First-principles data

When the reaction toluidine → C7H8N* + H* (by N-H scission, opening one of the surface's Si-O bonds; toluidine = p-toluidine) on amorphous SiO2 with 4.1 OH/nm² (1.45 nm² periodic slab, gas held at 10 Pa) is calculated with transition-state theory on HSE06-D3(BJ)//r2SCAN+rVV10 (remark: r2SCAN+rVV10 missed its lab check on sticking probabilities; one patch of a glass that a learned potential made; the slab has a lower form; with estimated vibrations), the log10 k_fwd (k_fwd in s⁻¹, adsorbed reactant) at 250 °C is -1.9.

We ran r²SCAN on In2O3 (Ia-3) doped on In sites at an atomic ratio Zr/(Zr + In) = 6.25% (1.9×10²¹ cm⁻³) (neutral dopants periodically arranged on sites of symmetry 2 with 6-fold oxygen coordination, undoped lattice constants from r2SCAN, SOC omitted) (remark: not checked against measurements; another form is close in energy, and other methods may prefer it) and found that its penetration of the Fermi level into the conduction band is 1.566 eV.

When B on an interfacial Si site (coincidence interface, Si-terminated CoSi2(111) / Ta-terminated WC-type TaN(0001)) (solute coverage 1 atom per 0.86 nm², 7:12 coincidence cell, 10.9° rotation, TaN strained -2.2% and -2.2%) is calculated with r²SCAN (remark: not checked against measurements; an idealized interface, with no sites tried inside the TaN; the conductor would break within itself first), the substitutional-solute segregation energy to the CoSi2 fracture surface from bulk CoSi2 (negative for favorable segregation) is -0.73 eV.

We ran ωB97M-V//ωB97X-D3(BJ) on gaseous BOCl2 (name: dichlorooxoboron) (remark: not checked against measurements; spin-contaminated; not a one-electron transition, so may not be a spectrum's first strong band) and found that its vertical IP is 12.23 eV.

We ran LDA on lanthanum-doped wurtzite AlN, 16.7% of cation sites, column-ordered along the c direction (no applied stress or strain, modeled with an Al40La8N48 cell) (remark: not checked against measurements) and found that its a-axis length is 3.221 Å and its c is 5.147 Å.

When the gas-phase dissociative electron attachment e⁻ + Hf(OtBu)3 → Hf(OtBu)2⁻ + OtBu is calculated with ωB97M-V//ωB97X-D3(BJ) (remark: not checked against measurements), the reaction threshold energy from thermochemistry at 0 K is 4.74 eV.

We ran ωB97M-V//r2SCAN+rVV10 on the ligand transfer F* + BCl3 → Cl* + BFCl2, which hands Cl to the added Al atom (originally bonded to 5 F) on AlF3/α-AlF3(01-12) with one AlF3 unit added (simulation cell with a 1.92 nm² cross-section parallel to the surface) (remark: not checked against measurements) and found that its adsorption energy before reaction (negative if bound) is -1.05 eV, its reaction energy from the separated reactants to the separated products is -0.33 eV, its reaction energy with products still adsorbed, relative to the separated reactants is -0.74 eV and its E_des(product) is 0.42 eV.

When the V_{N}–V_{Si} pair in beta-Si3N4 (space group P6_3/m) (N site with 3 Si ligands, mean bond length 1.74 Å, net spin moment 1 μB when the charge is 0 and 0 μB when it is -1, metastable geometry at charge 0) is calculated with DD-r2SCAN (remark: such values missed their lab check), the vertical emission energy for radiative electron capture at charge state 0 is 4.18 eV, the E_opt (vertical), electron photoionization to the conduction band from charge -1 is 6.03 eV, the vertical emission energy for radiative hole capture at charge state -1 is 0.92 eV and the vertical optical transition energy for hole ionization at q = 0 is 2.77 eV.